Calculated properties

Within r2SCAN, MnSi2 (space group P4/mmm, No. 123) is found to have an a of 2.740 Å, a cell length c of 5.115 Å, a theoretical density of 4.805 g/cc and an average nearest-neighbor distance of 2.363 Å. In the lab, MnSi2 (phase not stated) shows a density of 5.24 g/cm³ (286 K).

Within PBEsol, RbMgH2F (space group P4/mmm, No. 123) is found to have a Debye temperature ΘD from the average sound velocity of 458.9 K.

Within HSE06, Rh3Sn (space group I4/mmm, No. 139) is found to have a lowest q = 0 optical phonon frequency ν_opt (minus sign if imaginary) of 117.8 cm^-1.

NiAs-type BaO (space group P6_3/mmc, No. 194) was studied in r2SCAN+D3(BJ), where its ⟨ε∞⟩ equals 4.199, its orientationally averaged refractive index in the long-wavelength limit equals 2.049 and its ne − no equals 0.046. When BaO (Fm-3m) is measured, the electronic permittivity is 4 (square of refractive index). When BaO (rock-salt, Fm-3m) is measured, the refractive index is 1.98 (at 589 nm).

In2AlN3 (space group I-4m2) (-0.75% biaxial strain in the (001) plane) was studied in PET-OMat-S (machine-learned potential), where its average volume per atom equals 14 Å^3/atom.

InGaBi2 (space group P3m1, No. 156) was studied in mBEEF, where its computed band gap Eg equals 0.0 eV.

Within vdW-DF2, Ir3Al5 (space group P2/m, No. 10) is found to have an average volume per atom of 18 Å^3/atom.

Ga2AlP2As (space group I-4m2, No. 119) was studied in PBEsol, where its average volume per atom equals 21 Å^3/atom.

Pb3SnS4 (space group R-3m, No. 166) was studied in SevenNet-0 (machine-learned potential), where its lowest q = 0 optical phonon frequency ν_opt (minus sign if imaginary) equals -58.53 cm^-1.

Within HSE06+D3(BJ), HfTi2Te6 (space group P-31m, No. 162) (-2% biaxial strain in the (0001) plane) (remark: doubtful) is found to have an E(ε) − E(0) of 7.354 meV/atom.

Within PBEsol, LiCNS (space group R3m) is found to have a Debye temperature ΘD from the average sound velocity of 237.7 K.

Cs3In2I5 (space group C2/m, No. 12) was studied in PET-MAD-S 1.6 (machine-learned potential) (remark: without LO-TO splitting), where its highest-frequency Γ mode without LO–TO splitting equals 78 cm^-1.

Within r2SCAN, zinc-blende BAs is found to have an a of 4.787 Å, a theoretical density of 5.192 g/cc, an average nearest-neighbor distance of 2.073 Å and a mean interatomic distance between arsenic and its 4 nearest neighbouring atoms of 2.073 Å. When it is measured, a = 4.777 Å and the density is 5.22 g/cm³ (zincblende, 300 K).

K2TiO3 (space group Imm2, No. 44) was studied in revM06, where its computed band gap Eg equals 7.1 eV.

Within PET-OMat-S (machine-learned potential), Pt7Ga (space group Fm-3m, No. 225) is found to have a shear modulus (VRH average) of 40.90 GPa, an aggregate Young's modulus Y (VRH) of 115.7 GPa, a C11 of 256.3 GPa, a C12 of 210.0 GPa, a C44 of 59.89 GPa and a Voigt-Reuss-Hill Poisson ratio ν_VRH of 0.414.

AgInSO5 (space group C2/c, No. 15) was studied in MACE-MPA-0 (machine-learned potential), where its formation energy from the elements equals -1.3 eV atom⁻¹.